{"compound": "Hf_Mo in a-MoN", "system": "mean over sites", "method": "r²SCAN", "remark": "not checked against measurements; a learned potential made the glass; some hops differ from the host atom's; sites were chosen for an easy hop of the host's atom", "Eb(solute–V_Mo), neighbouring pair, positive for attraction [eV]": 0.43, "Ea(vacancy hop) − Ea(Mo self-hop), from barrier difference minus vacancy binding [eV]": -0.86}